Computed values

crystal & theory & remark & nearest-neighbour C_ads–Cu_surf distance [Å] & nearest-neighbour N_ads–Cu_surf distance [Å] & nearest-neighbour O_ads–Cu_surf distance [Å] & d(C–H) in the adsorbate [Å] & adsorbate C–C bond length [Å] & d(C–N) in the adsorbate [Å] \\
\hline
CH₃C(O)₂N/Cu(111) adsorption system & rev-vdW-DF2 & some starts fell apart, so it may be short-lived & 2.25 & 1.90 & 2.03 & 1.10 & 1.52 & 1.49 \\